Computed values

delafossite AgAlO₂ (R3̄m), carriers: holes by PBEsol, with HSE06's band energies => magnitude of the Seebeck coefficient at a hole concentration of 10¹⁸ cm⁻³ in that model 710 μV K⁻¹, hole DOS effective mass from the HSE06 band structure 8.93 m₀